Calculated properties

With RPBE//rev-vdW-DF2, we obtain for the reaction Ru(cymene)(chd)* → Ru(cyclo[C(CH(CH3)2)CHCHC(CH2)CHCH])(chd)* + H* on Ru(0001) precovered with 10.1 H per nm² (1.59 nm² cell, chd: 1,3-cyclohexadiene, cymene: p-cymene) (remark: the search may have missed a lower arrangement of the layer; any barrier to entering the layer is left out) an energy of the transition state relative to the gas-phase reactant of 1.84 eV.

Calculations on the reaction Mo((CH3)3CN)2(N(CH3)2)2* → Mo((CH3)3CN)2(N(CH3)2)* + N(CH3)2* on Mo(110) precovered with 3.4 C2H5 per nm² (1.75 nm² cell) with RPBE//rev-vdW-DF2 (remark: the barrier may be too high, as the path starts above the reactants' lowest state; the top lies below the separated reactants or products) yield an energy of the transition state relative to the gas-phase reactant of 2.63 eV and an energy of the transition state less that on the clean surface, both relative to the gas of 2.42 eV.